First-principles data

Q: What does BEEF-vdW give for Zn<sub>Si</sub> in tetragonal HfNi<sub>2</sub>Si<sub>2</sub> (I4/mmm, no. 139) (site fraction 1/10)?
A: The substitution energy is 1.6 eV.

Task: estimate the PBEsol result for O substituting for N in Cr3CN (Cmcm) (1 in 6) (remark: doubtful: the cell isn't fully relaxed).
Answer: substitution energy -0.8 eV

Task: estimate the LDA result for Te substituting for Bi (site 1 of 2) in BiS2 (C2/m) (1 in 12) (remark: doubtful: it includes the strain energy of another functional's geometry).
Answer: substitution energy 1.6 eV

Task: estimate the HSE06 result for As<sub>Ge</sub> in trigonal Zr<sub>3</sub>Ti<sub>3</sub>Ge<sub>2</sub>Si (P31m, no. 157) (site fraction 1/12).
Answer: substitution energy -1.1 eV

Task: estimate the PET-OMat-S (machine-learned potential) result for La<sub>Sr</sub> in tausonite (strontium titanate) (site fraction 1/8).
Answer: substitution energy -1.4 eV

Q: What does PBEsol give for Zn<sub>Cu</sub> in orthorhombic SrYCuSe<sub>3</sub> (Cmcm, no. 63) (site fraction 1/6)?
A: The substitution energy is 0.6 eV.

Task: estimate the SevenNet-0 (machine-learned potential) result for Pb<sub>Ga</sub> (8-fold site) in hexagonal Zr<sub>5</sub>Ga<sub>4</sub> (P6<sub>3</sub>/mcm, no. 193) (site fraction 1/16).
Answer: substitution energy 1.2 eV

Q: What does r²SCAN give for Br<sub>O</sub> in zircon-type lutetium orthovanadate (I4<sub>1</sub>/amd, no. 141) (site fraction 1/24)?
A: The substitution energy is 4.6 eV.

Q: What does r2SCAN+rVV10 give for Pb<sub>Tl</sub> in a sheet of CaTlI<sub>3</sub> (site fraction 1/6) (remark: doubtful: it includes the strain energy of another functional's geometry)?
A: The substitution energy is 1.4 eV.

Task: estimate the PBEsol result for F<sub>S</sub> (next to 4 Zn) in orthorhombic ordered Cd<sub>0.2</sub>Zn<sub>0.8</sub>S<sub>0.4</sub>Se<sub>0.6</sub> (Imm2, no. 44) (site fraction 1/6).
Answer: substitution energy 0.2 eV

Q: What does PET-MAD-S 1.6+D3(BJ) (machine-learned potential) give for As<sub>Te</sub> (site 3 of 7) in triclinic Cd<sub>3</sub>Zn<sub>4</sub>Te<sub>7</sub> (P1, no. 1) (site fraction 1/14)?
A: The substitution energy is 1.1 eV.

Q: What does PET-MAD-S 1.6 (machine-learned potential) give for W<sub>Hf</sub> in trigonal ScHf<sub>2</sub>B<sub>6</sub> (P-31m, no. 162) (site fraction 1/12)?
A: The substitution energy is 1.6 eV.

Task: estimate the rev-vdW-DF2 result for Sn<sub>Ta</sub> in tetragonal TaW<sub>2</sub>Mo<sub>3</sub> (P4/mmm, no. 123) (site fraction 1/4) (remark: doubtful: it includes the strain energy of another functional's geometry).
Answer: substitution energy 1.3 eV

Q: What does PET-MAD-S 1.6 (machine-learned potential) give for Se<sub>N</sub> in δ′-dititanium nitride (site fraction 1/10)?
A: The substitution energy is 4.8 eV.

Q: What does HSE06 give for Au<sub>Si</sub> in wurtz-stannite MgCu<sub>2</sub>SiSe<sub>4</sub> (site fraction 1/4) (remark: doubtful: it includes the strain energy of another functional's geometry)?
A: The substitution energy is 3.6 eV.

Q: What does PET-OMat-S (machine-learned potential) give for Hf<sub>Ta</sub> (next to 8 Nb) in trigonal Ta<sub>4</sub>Nb<sub>5</sub> (P-3m1, no. 164) (site fraction 1/16)?
A: The substitution energy is 0.3 eV.

Q: What does HSE06 give for Si<sub>Ge</sub> in rhombohedral Y<sub>2</sub>Rh<sub>3</sub>Ge (R-3m, no. 166) (site fraction 1/4)?
A: The substitution energy is -0.5 eV.

Task: estimate the r2SCAN-L result for Ta<sub>W</sub> in monoclinic W<sub>2</sub>OF<sub>8</sub> (C2/m, no. 12) (site fraction 1/6) (remark: doubtful: it includes the strain energy of another functional's geometry).
Answer: substitution energy -3.7 eV

Task: estimate the r2SCAN+rVV10 result for Tl substituting for Cd in CdSnO3 (Pnma) (1 in 8) (remark: doubtful: it includes the strain energy of another functional's geometry).
Answer: substitution energy 2.0 eV

Q: What does PBEsol give for Ga<sub>Mg</sub> (site 2 of 5) in tetragonal Mg<sub>14</sub>InSn (P4/mmm, no. 123) (site fraction 1/28)?
A: The substitution energy is -0.3 eV.

Q: What does r²SCAN give for Zr<sub>Sn</sub> in NiAs-type PtSn (site fraction 1/16)?
A: The substitution energy is -1.0 eV.

Q: What does HSE06+D3(BJ) give for S<sub>Br</sub> in monoclinic PtBr<sub>2</sub>I<sub>2</sub> (C2/m, no. 12) (site fraction 1/10)?
A: The substitution energy is 1.8 eV.

Q: What does r2SCAN+SOC give for Cd substituting for Mg (14-fold site) in Mg3Ag4Al (I4/mmm) (1 in 15) (remark: doubtful: it includes the strain energy of another functional's geometry)?
A: The substitution energy is 0.3 eV.

Task: estimate the HSE06 result for Pd<sub>Ru</sub> in tetragonal LaRu<sub>2</sub>Ga<sub>2</sub> (I4/mmm, no. 139) (site fraction 1/10).
Answer: substitution energy -1.4 eV